Simulation summary

- bare β-Si3N4 (10-10) surface, surface Si atom (bonded to 3 N, and to S of the adsorbate; 0.2 Å above the adsorbate-free surface's top heavy atom) beside intact adsorbed H2S, adsorbate coverage of 0.76 per nm²: r2SCAN+rVV10 d_min(Si–N) 1.65 angstrom, d_max(Si–N) 1.68 angstrom, d(Si–S_ads) 2.37 angstrom